HSE06 on r2SCAN geometries run on non-crystalline InGaZnO₄ formed by cooling at 3 kelvin per picosecond, O atom (bonded to 3 In and 1 Zn; 3.21 Å from the defect) at interstitial H (charge +1; as a hydroxyl; nearest metals In at 2.5 Å, In at 2.7 Å, In at 2.7 Å, Zn at 2.7 Å and Ga at 2.7 Å) (remark: such values missed their lab check; a learned potential made the glass) finished: ¹⁷O quadrupole coupling C_Q (eQV_zz/h) = -2.40 MHz
r2SCAN run on a-Ga₂O₃, O atom (bonded to 3 Ga; 3.26 Å from the defect) at an O vacancy (charge +2; the missing O was bonded to 3 Ga; nearest metals Ga at 2.4 Å, Ga at 2.4 Å, Ga at 3.0 Å, Ga at 3.2 Å and Ga at 3.5 Å) (remark: such values missed their lab check; a learned potential made the glass; includes a lasting rearrangement of the glass) finished: ¹⁷O quadrupole coupling C_Q (eQV_zz/h) = 4.25 MHz, ηQ = 0.73
r2SCAN run on amorphous phase of In-Ga-Zn-O with 1:3:2 cation stoichiometry, O atom (bonded to 2 In and 2 Zn; 3.28 Å from the defect) at interstitial H (charge +1; as a hydroxyl; nearest metals Zn at 2.4 Å, Zn at 2.5 Å, In at 2.6 Å, Zn at 2.7 Å and Zn at 3.0 Å) (remark: such values missed their lab check; a learned potential made the glass) finished: ¹⁷O quadrupole coupling C_Q (eQV_zz/h) = 3.07 MHz, ηQ = 0.43
LAK on r2SCAN geometries run on amorphous phase of In-Ga-Zn-O with 2:2:1 cation stoichiometry, O atom (bonded to 1 In and 2 Ga at 1.85 to 2.42 Å), defect-free, quenched sample 8 (remark: such values missed their lab check; a learned potential made the glass) finished: ¹⁷O quadrupole coupling C_Q (eQV_zz/h) = 3.25 MHz
LAK on r2SCAN geometries run on amorphous phase of In-Ga-Zn-O with 10:1:1 cation stoichiometry, O atom (bonded to 2 In, 1 Ga and 1 Zn; to 2 In and 1 Ga without the defect; 2.51 Å from the defect) at an O vacancy holding two H (charge +2; as one H on metal and a hydroxyl; the missing O was bonded to 2 In, 1 Ga and 1 Zn; nearest metals In at 2.1 Å, Zn at 2.2 Å, In at 2.2 Å, Ga at 2.4 Å and Ga at 3.7 Å) (remark: such values missed their lab check; a learned potential made the glass) finished: ¹⁷O quadrupole coupling C_Q (eQV_zz/h) = -2.91 MHz
HSE06 on r2SCAN geometries run on amorphous phase of In-Ga-Zn-O with 1:1:2 cation stoichiometry, O atom (bonded to 2 Ga and 2 Zn; 2.51 Å from the defect) at interstitial H (charge -1; as H on metal; nearest metals Zn at 1.7 Å, Ga at 1.7 Å, Zn at 2.9 Å, Zn at 3.0 Å and In at 3.3 Å) (remark: such values missed their lab check; a learned potential made the glass; usually not the lowest form at this charge; includes a lasting rearrangement of the glass) finished: ¹⁷O quadrupole coupling C_Q (eQV_zz/h) = 2.91 MHz
LAK on r2SCAN geometries run on amorphous In-Ga-Zn oxide (In:Ga:Zn = 1:4:1), O atom (bonded to 1 In and 2 Ga; 3.01 Å from the defect) at an O vacancy holding one H (charge -1; as H on metal; the missing O was bonded to 1 In and 2 Ga; nearest metals Ga at 1.4 Å, In at 1.9 Å, Ga at 2.1 Å, In at 3.4 Å and Ga at 3.5 Å) (remark: such values missed their lab check; a learned potential made the glass; metals trap two of the electrons, and in HSE06 such forms are almost never as stable as charge +1) finished: ¹⁷O quadrupole coupling C_Q (eQV_zz/h) = 4.03 MHz
r2SCAN run on amorphous phase of In-Ga-Zn-O with 4:2:3 cation stoichiometry, O atom (bonded to 2 In, 1 Ga and 1 Zn at 1.90 to 2.30 Å), defect-free, quenched sample 5 (remark: such values missed their lab check; a learned potential made the glass) finished: ¹⁷O quadrupole coupling C_Q (eQV_zz/h) = -2.33 MHz, ηQ = 0.89